{"formula": "ZnAu6Ni", "sg": "Fm-3m", "xc": "DFT-r2SCAN", "magnetic moment per atom [μB/atom]": 0.04}
{"formula": "ZnCu16Gd7O32", "sg": "P1", "xc": "r2SCAN+U", "bulk modulus [GPa]": 159}